As measured, ZnMoO4 (P-1) has a density of 4.34 g/cm³. Within r²SCAN, zinc molybdenum oxide (ZnMoO4) (Fd-3m) is found to have a density of 4.76 g/cm3, a decomposition energy ΔEd (compound minus competing phases) of 76 meV per atom and an E_coh per atom of 4.98 eV per atom.
the Ti-Mo-Al compound Ti2MoAl (Fm-3m) was studied in r²SCAN, where its density equals 5.72 g/cm3, its decomposition energy ΔEd (compound minus competing phases) equals 7 meV per atom, its E_coh per atom equals 5.00 eV per atom and its electronic density of states at the Fermi level N(EF) equals 0.74 per eV per atom.
Within r²SCAN, Th2CP (R-3m) is found to have a density of 9.44 g/cm3, a decomposition energy ΔEd (compound minus competing phases) of -5 meV per atom, an E_coh per atom of 6.80 eV per atom and an electronic density of states at the Fermi level N(EF) of 0.41 per eV per atom.
the Lu-Ag compound LuAg2 (I4/mmm) was studied in r²SCAN, where its density equals 10.78 g/cm3, its decomposition energy ΔEd (compound minus competing phases) equals -53 meV per atom, its E_coh per atom equals 3.67 eV per atom and its electronic density of states at the Fermi level N(EF) equals 0.32 per eV per atom.
Be2W2BN5 (R3m) was studied in r²SCAN, where its density equals 9.35 g/cm3, its decomposition energy ΔEd (compound minus competing phases) equals 88 meV per atom and its E_coh per atom equals 6.29 eV per atom.
strontium gallium selenide (SrGa2Se4) (Cccm) was studied in r²SCAN, where its density equals 4.73 g/cm3, its decomposition energy ΔEd (compound minus competing phases) equals 6 meV per atom and its E_coh per atom equals 3.75 eV per atom.
Within r2SCAN+rVV10, Li3PH(BH4) (Cm) is found to have a density of 1.08 g/cm3 and an E_coh per atom of 3.07 eV per atom.
Within r²SCAN, NaNbO2 (P63/mmc) is found to have a density of 5.64 g/cm3, a decomposition energy ΔEd (compound minus competing phases) of -88 meV per atom and an E_coh per atom of 5.76 eV per atom.
Within r²SCAN, yttrium rhodium hydride (YRh3H) (Pm-3m) is found to have a density of 9.94 g/cm3, a decomposition energy ΔEd (compound minus competing phases) of 40 meV per atom, an E_coh per atom of 5.06 eV per atom and an electronic density of states at the Fermi level N(EF) of 0.67 per eV per atom.
As measured, CsCdF3 (perovskite (cubic), Pm-3m) has a density of 5.639 g/cm³ (298 K, X-ray). cesium cadmium fluoride (CsCdF3) (P63/mmc) was studied in r²SCAN, where its density equals 4.64 g/cm3, its decomposition energy ΔEd (compound minus competing phases) equals 173 meV per atom and its E_coh per atom equals 3.43 eV per atom.
sodium lithium silver telluride (Na2LiAgTe2) (Pmc21) was studied in r2SCAN+rVV10, where its density equals 4.79 g/cm3, its decomposition energy ΔEd (compound minus competing phases) equals 30 meV per atom and its E_coh per atom equals 2.88 eV per atom.
Within GGA-PBEsol, gallium sulfide (Ga6S7) (P3m1) is found to have a density of 3.82 g/cm3.
Within r2SCAN+rVV10, BaB2Se6 (Cmce) is found to have a density of 4.71 g/cm3, a decomposition energy ΔEd (compound minus competing phases) of 6 meV per atom and an E_coh per atom of 4.14 eV per atom.
the Lu-Pd-Au compound LuPd2Au (I4/mmm) was studied in r²SCAN, where its density equals 13.93 g/cm3, its E_coh per atom equals 4.85 eV per atom and its electronic density of states at the Fermi level N(EF) equals 0.253 per eV per atom.
Within r²SCAN, the Sr-Tl-In compound SrTlIn3 (I-4m2) is found to have a density of 7.03 g/cm3, an E_coh per atom of 2.56 eV per atom and an electronic density of states at the Fermi level N(EF) of 0.181 per eV per atom.
radium strontium chloride (Ra2SrCl6) (P-3m1) was studied in r2SCAN+rVV10, where its density equals 4.27 g/cm3, its decomposition energy ΔEd (compound minus competing phases) equals 28 meV per atom and its E_coh per atom equals 4.39 eV per atom.